{"formula": "tetragonal VRb₂Br₅", "sg": "I4mm", "xc": "WC", "remark": "doubtful: the average over energy may be far from the value at the Fermi level itself, and can even change the other way", "density of states within about 0.2 eV of the Fermi level [states/eV per atom]": 0.827}
{"formula": "tetragonal Ga₂Pd₂RhIrHf₂", "sg": "P4̄m2", "xc": "r²SCAN", "density of states within about 0.2 eV of the Fermi level [states/eV per atom]": 0.553}
{"formula": "trigonal NbHf₂Se₂Te₄", "sg": "P3m1", "case": "+3% equibiaxial strain in (0001)", "xc": "LDA", "density of states within about 0.2 eV of the Fermi level [states/eV per atom]": 0.414}
{"formula": "β-NiMn", "xc": "PBEsol+SOC", "density of states within about 0.2 eV of the Fermi level [states/eV per atom]": 0.764, "largest spin moment on one atom [μB]": 3.414, "largest orbital moment on one atom, in size [μB]": 0.047}
{"formula": "Pd6AgAl2", "sg": "Fmmm", "xc": "vdW-DF2", "density of states within about 0.2 eV of the Fermi level [states/eV per atom]": 0.327}
{"formula": "cubic FeHfCa₂O₆", "sg": "Fm3̄m", "case": "same cell size and shape as Ba₂HfFeO₆", "xc": "PBEsol+SOC", "density of states within about 0.2 eV of the Fermi level [states/eV per atom]": 0.389, "largest spin moment on one atom [μB]": 1.692, "largest orbital moment on one atom, in size [μB]": 0.067}
{"formula": "hexagonal In₂RuZr₆", "sg": "P6̄2m", "xc": "r²SCAN", "density of states within about 0.2 eV of the Fermi level [states/eV per atom]": 1.097, "shear modulus (Hill average) [GPa]": 44.59, "Young's modulus (Hill average) [GPa]": 117.3, "elastic constant C11 [GPa]": 164.8, "elastic constant C12 [GPa]": 88.87, "elastic constant C13 [GPa]": 71.95}
{"formula": "trigonal Re₂NbS₄Se₂", "sg": "P3m1", "xc": "rev-vdW-DF2", "density of states within about 0.2 eV of the Fermi level [states/eV per atom]": 0.801}
{"formula": "Co5Ga4Al", "sg": "P4/mmm", "case": "+1.5% uniaxial strain along [110], other dimensions held", "xc": "r2SCAN+rVV10", "remark": "doubtful: the average over energy may be far from the value at the Fermi level itself, and can even change the other way", "density of states within about 0.2 eV of the Fermi level [states/eV per atom]": 0.560}
{"formula": "Pt3CuAl4", "sg": "Pmmm", "xc": "GGA-PBEsol", "density of states within about 0.2 eV of the Fermi level [states/eV per atom]": 0.260}
{"formula": "rhombohedral SbNiH₆", "sg": "R3̄", "case": "under an applied pressure of 3 GPa", "xc": "HSE06", "density of states within about 0.2 eV of the Fermi level [states/eV per atom]": 0.142}
{"formula": "orthorhombic InV₅C₂", "sg": "Immm", "case": "same cell size and shape as V₅AlC₂", "xc": "GGA-PBEsol", "density of states within about 0.2 eV of the Fermi level [states/eV per atom]": 0.561}
{"formula": "tetragonal Pt₂YGe₂", "sg": "P4/nmm", "case": "under an applied pressure of 12 GPa", "xc": "r²SCAN", "density of states within about 0.2 eV of the Fermi level [states/eV per atom]": 0.477}
{"formula": "TiRh2B4", "sg": "Immm", "xc": "BLYP", "remark": "doubtful", "density of states within about 0.2 eV of the Fermi level [states/eV per atom]": 0.341}
{"formula": "cubic Hf₄BP₃", "sg": "Pm3̄m", "case": "under an applied pressure of 1.5 GPa", "xc": "GGA-PBEsol", "density of states within about 0.2 eV of the Fermi level [states/eV per atom]": 0.356}
{"formula": "monoclinic Pt₄Pd", "sg": "C2/m", "xc": "LAK", "density of states within about 0.2 eV of the Fermi level [states/eV per atom]": 1.773}
{"formula": "CaRuCuSi2", "sg": "I-4m2", "case": "-1% biaxial strain in the (001) plane", "xc": "optB88-vdW", "density of states within about 0.2 eV of the Fermi level [states/eV per atom]": 0.548}
{"formula": "tetragonal PbTh", "sg": "I4₁/amd", "xc": "r2SCAN+SOC", "density of states within about 0.2 eV of the Fermi level [states/eV per atom]": 0.886, "mean Fermi velocity [10⁵ m/s]": 3.614, "energy relative to the P4/mmm structure [meV/atom]": 49.46}
{"formula": "rhombohedral AlZn₂La₄", "sg": "R3̄m", "xc": "r2SCAN+SOC", "density of states within about 0.2 eV of the Fermi level [states/eV per atom]": 0.975}
{"formula": "monoclinic ReMo₅", "sg": "C2/m", "xc": "LDA", "density of states within about 0.2 eV of the Fermi level [states/eV per atom]": 0.795}
{"formula": "Nb3Cu4", "sg": "I4/mmm", "xc": "PBEsol+SOC", "density of states within about 0.2 eV of the Fermi level [states/eV per atom]": 0.698}
{"formula": "orthorhombic Ni₄RhFe", "sg": "Amm2", "case": "+2% equibiaxial strain in (001)", "xc": "BEEF-vdW", "density of states within about 0.2 eV of the Fermi level [states/eV per atom]": 0.957, "spin polarisation near the Fermi level [%]": -62.87, "largest spin moment on one atom [μB]": 2.870}
{"formula": "orthorhombic PtMo", "sg": "Pmma", "xc": "HSE06", "density of states within about 0.2 eV of the Fermi level [states/eV per atom]": 0.419, "mean Fermi velocity [10⁵ m/s]": 5.556}
{"formula": "tetragonal Pd₄MoW", "sg": "P4/mmm", "case": "[001], [110] shear strain component = +3%", "xc": "GGA-PBEsol", "density of states within about 0.2 eV of the Fermi level [states/eV per atom]": 0.752, "energy relative to the unstrained cell [meV/atom]": 5.059, "shear stress [GPa]": 3.792}
{"formula": "monoclinic SnGaInPt₃La₃", "sg": "Pm", "case": "-4.5% biaxial (100) strain at constant perpendicular cell length", "xc": "r2SCAN+SOC", "density of states within about 0.2 eV of the Fermi level [states/eV per atom]": 0.505}
{"formula": "orthorhombic Ru₂MoB₄", "sg": "Immm", "xc": "LAK", "density of states within about 0.2 eV of the Fermi level [states/eV per atom]": 0.439}
{"formula": "HfTiRh6", "sg": "P4/mmm", "case": "-1.2% biaxial strain in the (001) plane", "xc": "HSE06", "density of states within about 0.2 eV of the Fermi level [states/eV per atom]": 0.593, "energy relative to the unstrained cell [meV/atom]": 5.053, "mean in-plane stress, positive in tension [GPa]": -5.106}
{"formula": "rhombohedral GeIrF₆", "sg": "R3̄", "xc": "GGA-PBEsol", "density of states within about 0.2 eV of the Fermi level [states/eV per atom]": 0.580}
{"formula": "NiAs-type PtSn", "sg": "P63/mmc", "case": "+2.25% biaxial strain in the (11-20) plane", "xc": "GGA-PBEsol", "density of states within about 0.2 eV of the Fermi level [states/eV per atom]": 0.394, "mean Fermi velocity [10⁵ m/s]": 9.047, "energy relative to the unstrained cell [meV/atom]": 11.43, "mean in-plane stress, positive in tension [GPa]": 4.083}
{"formula": "monoclinic BiSnSe₂", "sg": "P2₁/m", "xc": "HSE06", "density of states within about 0.2 eV of the Fermi level [states/eV per atom]": 0.227}
{"formula": "trigonal Al₆CoNiPt₂", "sg": "P3m1", "xc": "optPBE-vdW", "density of states within about 0.2 eV of the Fermi level [states/eV per atom]": 0.344}
{"formula": "cubic Ir₄ScMg", "sg": "F4̄3m", "case": "-0.5% [111] uniaxial strain", "xc": "r²SCAN", "density of states within about 0.2 eV of the Fermi level [states/eV per atom]": 0.846, "energy relative to the unstrained cell [meV/atom]": 0.373, "uniaxial stress, positive in tension [GPa]": -1.470}